{"compound": "low-density amorphous InGaZnO₄ (5.53 g/cm³)", "system": "O atom (bonded to 1 In, 2 Ga and 1 Zn at 1.90 to 2.24 Å), defect-free, melt-quenched sample 1", "method": "LAK on r2SCAN geometries", "remark": "such values missed their lab check; a learned potential made the glass", "¹⁷O quadrupolar coupling constant C_Q [MHz]": 2.16}